DFT results

Crystal & Symmetry & Case & Theory & Remark & Calculated bandgap energy [eV] \\
\hline
tetragonal Nd$_{10}$OSe$_{14}$ & No. 142 & geometry optimized at the r²SCAN+rVV10 level & G0W0 from r²SCAN & 4f levels left out & 2.62 \\